{"formula": "ScZr4N", "sg": "P-1", "xc": "r2SCAN", "lattice parameter a [angstrom]": 5.604, "b-axis length [angstrom]": 6.205, "lattice parameter c [angstrom]": 7.756}
{"formula": "TiInSn", "sg": "P21/m", "xc": "r2SCAN", "lattice parameter a [angstrom]": 4.080, "b-axis length [angstrom]": 4.100, "lattice parameter c [angstrom]": 7.711, "D_calc [g/cm^3]": 7.510, "average nearest-neighbor distance [angstrom]": 2.899, "average distance from In to its 12 nearest neighbors [angstrom]": 3.132}
{"formula": "BaNi3", "sg": "P63/mmc", "case": "La substituting for Ba, 1 in 8", "xc": "r2SCAN", "lattice parameter a [angstrom]": 4.089, "lattice parameter c [angstrom]": 10.46, "mean dopant-site bond length (CN = 2) [angstrom]": 2.621, "change in average atomic volume [%]": -1.418}
{"formula": "ZrIrPt2", "sg": "P4/mmm", "case": "Hf_Zr, 1 in 8", "xc": "r2SCAN", "lattice parameter a [angstrom]": 3.966, "lattice parameter c [angstrom]": 4.048, "mean dopant-site bond length (CN = 12) [angstrom]": 2.818, "change in average atomic volume [%]": -0.141}
{"formula": "FePt2Ni", "sg": "P4/mmm", "case": "Cd_Ni, 25% Cd", "xc": "r2SCAN", "lattice parameter a [angstrom]": 3.912, "lattice parameter c [angstrom]": 3.677, "mean dopant-site bond length (CN = 12) [angstrom]": 2.780, "change in average atomic volume [%]": 3.985}
{"formula": "Sn2Si7C", "sg": "R3m", "case": "N_C, 1 in 4", "xc": "r2SCAN", "lattice parameter a [angstrom]": 3.876, "lattice parameter c [angstrom]": 47.59, "average distance from the dopant site to its nearest neighbor [angstrom]": 1.818, "change in average atomic volume [%]": 0.125}
{"formula": "Ni2AuZn", "sg": "I4/mmm", "xc": "r2SCAN", "lattice parameter a [angstrom]": 3.834, "lattice parameter c [angstrom]": 7.001, "D_calc [g/cm^3]": 12.25, "average nearest-neighbor distance [angstrom]": 2.596, "average distance from Au to its 12 nearest neighbors [angstrom]": 2.634}
{"formula": "CdZn6Se7", "sg": "R3m", "xc": "r2SCAN", "lattice parameter a [angstrom]": 4.045, "lattice parameter c [angstrom]": 69.79}
{"formula": "LaPdAuIn", "sg": "R3m", "case": "Li substituting for Au, 1 in 8", "xc": "r2SCAN", "lattice parameter a [angstrom]": 4.761, "lattice parameter c [angstrom]": 14.16, "mean dopant-site bond length (CN = 10) [angstrom]": 3.076, "change in average atomic volume [%]": -0.068}
{"formula": "CuAu-ordered Ga2PAs", "case": "Si_Ga, under +1% of biaxial strain in the (001) plane, 6.25% Si", "xc": "PBEsol", "lattice parameter a [angstrom]": 3.962, "lattice parameter c [angstrom]": 5.486, "mean dopant-site bond length (CN = 4) [angstrom]": 2.349, "change in average atomic volume [%]": -0.169}
{"formula": "Y2CoNi3Ge4", "sg": "P-4m2", "xc": "r2SCAN", "lattice parameter a [angstrom]": 4.045, "lattice parameter c [angstrom]": 9.621, "D_calc [g/cm^3]": 7.420, "average nearest-neighbor distance [angstrom]": 2.503, "average distance from Ge to its 4 nearest neighbors [angstrom]": 2.364}
{"formula": "W2SeTe3", "case": "vanadium incorporated on the tungsten sublattice (next to 2 Se and 4 Te) in a sheet, 1 in 12", "xc": "r2SCAN", "lattice parameter a [angstrom]": 3.498, "b-axis length [angstrom]": 6.055, "thickness between the outermost atoms [angstrom]": 3.683, "mean dopant-site bond length (CN = 6) [angstrom]": 2.631, "relative variation of the area per atom [%]": 0.105}
{"formula": "TiIr4Zn2Ga", "sg": "P4/mmm", "case": "Zr_Ti, 1 in 4", "xc": "r2SCAN", "lattice parameter a [angstrom]": 4.285, "lattice parameter c [angstrom]": 6.107, "mean dopant-site bond length (CN = 8) [angstrom]": 2.703, "change in average atomic volume [%]": 1.424}
{"formula": "Ba2Mg4In3Ga", "sg": "C222", "case": "Zn_In (4-fold site), 1 in 9", "xc": "PBEsol", "lattice parameter a [angstrom]": 7.093, "b-axis length [angstrom]": 6.723, "lattice parameter c [angstrom]": 11.67, "mean dopant-site bond length (CN = 4) [angstrom]": 2.766, "change in average atomic volume [%]": -1.302}
{"formula": "Bi3TeS2", "sg": "P-3m1", "xc": "r²SCAN+D3(BJ)", "lattice parameter a [angstrom]": 4.197, "lattice parameter c [angstrom]": 23.50}
{"formula": "TaZrS4", "sg": "P2/m", "case": "Sb_S (next to 2 Ta and 1 Zr), 1 in 16", "xc": "r²SCAN+D3(BJ)", "lattice parameter a [angstrom]": 5.928, "b-axis length [angstrom]": 3.509, "lattice parameter c [angstrom]": 6.130, "mean dopant-site bond length (CN = 3) [angstrom]": 2.810, "change in average atomic volume [%]": 2.006}
{"formula": "L12 TaRh3", "case": "vanadium incorporated on the tantalum sublattice, 1 in 8", "xc": "r2SCAN", "lattice parameter a [angstrom]": 3.859, "mean dopant-site bond length (CN = 12) [angstrom]": 2.698, "change in average atomic volume [%]": -0.807}
{"formula": "Ga2BN2P", "sg": "Imm2", "xc": "HSE06", "lattice parameter a [angstrom]": 3.199, "b-axis length [angstrom]": 9.281, "lattice parameter c [angstrom]": 4.673, "D_calc [g/cm^3]": 5.009, "average nearest-neighbor distance [angstrom]": 1.784, "average distance from P to its 2 nearest neighbors [angstrom]": 1.986}
{"formula": "ZrCoSi", "sg": "P4/nmm", "xc": "r2SCAN", "lattice parameter a [angstrom]": 3.738, "lattice parameter c [angstrom]": 6.399}
{"formula": "NaLiZnO2", "sg": "C2/m", "case": "Co_Li, 1 in 6", "xc": "r2SCAN", "lattice parameter a [angstrom]": 11.46, "b-axis length [angstrom]": 3.149, "lattice parameter c [angstrom]": 6.902, "mean dopant-site bond length (CN = 4) [angstrom]": 2.090, "change in average atomic volume [%]": 3.671}
{"formula": "Zn3V2O8", "sg": "Cmce", "case": "Cd_V, 1 in 4", "xc": "r2SCAN", "lattice parameter a [angstrom]": 6.010, "b-axis length [angstrom]": 11.93, "lattice parameter c [angstrom]": 8.394, "mean dopant-site bond length (CN = 4) [angstrom]": 2.165, "change in average atomic volume [%]": 4.492}
{"formula": "FrAlGe", "sg": "P4/nmm", "case": "As_Ge, 1 in 8", "xc": "r2SCAN", "lattice parameter a [angstrom]": 4.379, "lattice parameter c [angstrom]": 9.912, "mean dopant-site bond length (CN = 4) [angstrom]": 2.650, "change in average atomic volume [%]": -0.461}
{"formula": "TaMo2SnS8", "sg": "P-6m2", "xc": "r²SCAN+rVV10", "lattice parameter a [angstrom]": 3.316, "lattice parameter c [angstrom]": 24.58}
{"formula": "Ba2Pt3", "sg": "Cmce", "xc": "r2SCAN", "lattice parameter a [angstrom]": 5.556, "b-axis length [angstrom]": 10.62, "lattice parameter c [angstrom]": 8.553, "D_calc [g/cm^3]": 11.32, "average nearest-neighbor distance [angstrom]": 2.920, "shortest interatomic distance [angstrom]": 2.713}